According to PET-MAD-S 1.6+D3(BJ) (machine-learned potential), RbNa₄AuP₂ (R3̄m) has a shear modulus (Hill average) of 13.42 GPa, a Young's modulus (Hill average) of 33.68 GPa, an elastic constant C11 of 60.51 GPa, an elastic constant C12 of 21.24 GPa, an elastic constant C13 of 6.03 GPa and an elastic constant C33 of 33.25 GPa.

At the MACE-MPA-0 (machine-learned potential) level, BeOsGe (I4mm) shows a shear modulus (Hill average) of 136.2 GPa, a Young's modulus (Hill average) of 347.0 GPa, an elastic constant C11 of 411.0 GPa, an elastic constant C12 of 169.1 GPa, an elastic constant C13 of 159.2 GPa and an elastic constant C33 of 508.6 GPa.

According to PET-OMAD-S (machine-learned potential), frohbergite (FeTe₂) (under 4.5 GPa) has a shear modulus (Hill average) of 72.71 GPa, a Young's modulus (Hill average) of 182.6 GPa, a Poisson's ratio (Hill average) of 0.256, a longitudinal speed of sound in a polycrystal of 5.048 km/s, a transverse speed of sound in a polycrystal of 2.892 km/s and an elastic Debye temperature of 353.5 K.

According to SevenNet-0 (machine-learned potential), Rb₂CsNbSe₄ (I4̄2m) (remark: doubtful: it relaxed to a cell whose proportions differ from the given one's by over 8%) has a shear modulus (Hill average) of 1.28 GPa, a Young's modulus (Hill average) of 3.71 GPa, an elastic constant C11 of 14.53 GPa, an elastic constant C12 of 13.19 GPa, an elastic constant C13 of 9.32 GPa and an elastic constant C33 of 12.85 GPa.

At the MACE-MPA-0 (machine-learned potential) level, YScIn₂N₄ (Cmmm) shows a shear modulus (Hill average) of 108.7 GPa, a Young's modulus (Hill average) of 268.7 GPa, a Poisson's ratio (Hill average) of 0.236, a longitudinal speed of sound in a polycrystal of 6.870 km/s, a transverse speed of sound in a polycrystal of 4.038 km/s and an elastic Debye temperature of 565.8 K.

At the PBEsol level, Na2CdSiSeTe3 (Cm) shows a shear modulus (Hill average) of 7.60 GPa, a Young's modulus (Hill average) of 20.55 GPa, a Poisson's ratio (Hill average) of 0.352, a longitudinal speed of sound in a polycrystal of 2.728 km/s and a transverse speed of sound in a polycrystal of 1.304 km/s.

At the PET-MAD-S 1.6 (machine-learned potential) level, Rb₂NaLiSe₂ (P4̄m2) shows a shear modulus (Hill average) of 12.14 GPa, a Young's modulus (Hill average) of 31.02 GPa, an elastic constant C11 of 42.99 GPa, an elastic constant C12 of 10.45 GPa, an elastic constant C13 of 17.32 GPa and an elastic constant C33 of 33.28 GPa.

At the PET-OMAD-S (machine-learned potential) level, BaTiS₃ (C2/m) shows a shear modulus (Hill average) of 11.44 GPa, a Young's modulus (Hill average) of 31.61 GPa, a Poisson's ratio (Hill average) of 0.382, a longitudinal speed of sound in a polycrystal of 3.753 km/s, a transverse speed of sound in a polycrystal of 1.640 km/s and an elastic Debye temperature of 196.9 K.

At the PET-MAD-S 1.6 (machine-learned potential) level, Ir4Bi4SeS3 (R3) shows a shear modulus (Hill average) of 80.13 GPa, a Young's modulus (Hill average) of 199.8 GPa, a highest zone-centre vibration of the computed cell of 312.8 cm⁻¹, an energy of mixing from IrBiSe and IrBiS in the P213 structure of 8.087 meV/atom, a Poisson's ratio (Hill average) of 0.246 and a longitudinal speed of sound in a polycrystal of 4.417 km/s.

According to rVV10, ZrSnPtS₄Se₂ (Cm) has a shear modulus (Hill average) of 12.19 GPa, a Young's modulus (Hill average) of 32.62 GPa, a highest zone-centre vibration of the computed cell of 346.1 cm⁻¹ and a Poisson's ratio (Hill average) of 0.338.

According to PET-OMAD-S (machine-learned potential), PtAs₂ (Pa3̄) has a shear modulus (Hill average) of 76.95 GPa, a Young's modulus (Hill average) of 195.7 GPa, an elastic constant C11 of 274.5 GPa, an elastic constant C12 of 76.67 GPa, an elastic constant C44 of 65.00 GPa and a Poisson's ratio (Hill average) of 0.271.

According to PET-OMAD-S (machine-learned potential), alpha-B (R3̄m) (under 5 GPa) has a shear modulus (Hill average) of 218.5 GPa, a Young's modulus (Hill average) of 486.5 GPa, an elastic constant C11 of 477.8 GPa, an elastic constant C12 of 67.83 GPa, an elastic constant C13 of 52.42 GPa and an elastic constant C33 of 592.7 GPa. As measured, B (phase not stated) at ambient pressure has a shear modulus of 165.3 GPa (fiber) and a Young's modulus of 380 GPa (fiber, along fiber axis).

At the r²SCAN level, Ag₂SiTe₃ (P2₁/c) shows a shear modulus (Hill average) of 13.10 GPa, a Young's modulus (Hill average) of 34.39 GPa, a Poisson's ratio (Hill average) of 0.312, a longitudinal speed of sound in a polycrystal of 2.861 km/s and a transverse speed of sound in a polycrystal of 1.495 km/s.

At the PET-OMat-S (machine-learned potential) level, YCuPdIn (F-43m) shows a shear modulus (Hill average) of 13.13 GPa, a Young's modulus (Hill average) of 37.59 GPa, an elastic constant C11 of 110.5 GPa, an elastic constant C12 of 81.31 GPa, an elastic constant C44 of 12.24 GPa and a Poisson's ratio (Hill average) of 0.431.

According to PET-OMAD-S (machine-learned potential), Ba2CaSeO6 (Fm-3m) has a shear modulus (Hill average) of 71.81 GPa, a Young's modulus (Hill average) of 179.1 GPa, an elastic constant C11 of 217.9 GPa, an elastic constant C12 of 67.93 GPa, an elastic constant C44 of 69.76 GPa and a Poisson's ratio (Hill average) of 0.247.

According to PBEsol, CsBaIrH₆ (F4̄3m) has a shear modulus (Hill average) of 9.08 GPa, a Young's modulus (Hill average) of 24.79 GPa, an elastic constant C11 of 48.02 GPa, an elastic constant C12 of 22.09 GPa and an elastic constant C44 of 7.13 GPa.

At the PET-OMAD-S (machine-learned potential) level, CuHg₂GaSe₄ (I4̄2m) shows a shear modulus (Hill average) of 19.28 GPa, a Young's modulus (Hill average) of 52.03 GPa, an elastic constant C11 of 70.73 GPa, an elastic constant C12 of 49.07 GPa, an elastic constant C13 of 50.62 GPa and an elastic constant C33 of 75.99 GPa.

According to PET-OMAD-S (machine-learned potential), LaAl2Si2 (P-3m1) has a shear modulus (Hill average) of 22.79 GPa, a Young's modulus (Hill average) of 62.06 GPa, an elastic constant C11 of 107.7 GPa, an elastic constant C12 of 62.91 GPa, an elastic constant C13 of 58.95 GPa and an elastic constant C33 of 97.29 GPa.

According to PET-OMat-S (machine-learned potential), Sc₃NiZn₂ (P4/mmm) has a shear modulus (Hill average) of 38.93 GPa, a Young's modulus (Hill average) of 100.5 GPa, an elastic constant C11 of 122.3 GPa, an elastic constant C12 of 57.45 GPa, an elastic constant C13 of 65.19 GPa and an elastic constant C33 of 103.3 GPa.

At the PET-OMat-S (machine-learned potential) level, SrCa3Zn6Ga2 (R3m) shows a shear modulus (Hill average) of 19.17 GPa, a Young's modulus (Hill average) of 47.65 GPa, an elastic constant C11 of 74.62 GPa, an elastic constant C12 of 29.32 GPa, an elastic constant C13 of 20.31 GPa and an elastic constant C33 of 28.09 GPa.

According to MACE-MPA-0 (machine-learned potential), CaAu2AgZn2 (P-3m1) has a shear modulus (Hill average) of 23.09 GPa, a Young's modulus (Hill average) of 61.01 GPa, an elastic constant C11 of 116.8 GPa, an elastic constant C12 of 64.71 GPa, an elastic constant C13 of 38.04 GPa and an elastic constant C33 of 54.53 GPa.

According to PBEsol, AgGaSiSe₄ (I4̄) has a shear modulus (Hill average) of 17.71 GPa, a Young's modulus (Hill average) of 45.69 GPa, an elastic constant C11 of 54.75 GPa, an elastic constant C12 of 19.11 GPa and an elastic constant C13 of 32.25 GPa.

At the LDA level, ZnSiSe₃ (R3̄) (remark: doubtful: it relaxed to a cell whose proportions differ from the given one's by over 8%) shows a shear modulus (Hill average) of 24.22 GPa, a Young's modulus (Hill average) of 64.29 GPa, an elastic constant C11 of 162.7 GPa, an elastic constant C12 of 71.84 GPa and an elastic constant C13 of 28.63 GPa.

At the SevenNet-l3i5 (machine-learned potential) level, La₇GaO₁₂ (P1) shows a shear modulus (Hill average) of 35.91 GPa, a Young's modulus (Hill average) of 95.14 GPa, a highest zone-centre vibration of the computed cell of 554.4 cm⁻¹, a Poisson's ratio (Hill average) of 0.325, a longitudinal speed of sound in a polycrystal of 4.703 km/s and a transverse speed of sound in a polycrystal of 2.397 km/s.